When an individual Sb adatom at the Hf(0001) B-step with triangular microfacets is calculated with transition-state theory on r2SCAN+rVV10 with PBEsol's prefactor (remark: this method missed its lab check on barriers; the slab's magnetism may be an artefact; only a scale, as the barrier is under 3 kT), the intralayer hop rate per path on the terrace, 100 °C is 1e+11 s⁻¹, the intralayer hop rate per path on the terrace, 250 °C is 2.3e+11 s⁻¹ and the intralayer hop rate per path on the terrace, 400 °C is 3.6e+11 s⁻¹.
When a single Ta adatom at an A step (with a square microfacet) of Pd(111) is calculated with transition-state theory on r2SCAN+rVV10 with PBEsol's prefactor (remark: this method missed its lab check on barriers; the adatom is metastable, as it's lower once it enters or rearranges the surface; the program warned about an electronic state; the slab's magnetism may be an artefact; the prefactor is assumed, and may be tenfold off; only a scale, as the barrier is under 3 kT), the intralayer hop rate per path on the terrace, 400 °C is 2.5e+11 s⁻¹.